Within r²SCAN+rVV10, layered hexagonal AlN alloyed with Lu (16.7% of the cation sublattice), flat layers imposed (epitaxially strained to the (0001) plane of the wurtzite phase at -3% biaxial strain, single Al₄₀Lu₈N₄₈ SQS) is found to have a mean Bader charge of Al of 2.51 e, a mean Bader charge of Lu of 1.92 e and a mean Bader charge of N of -2.41 e.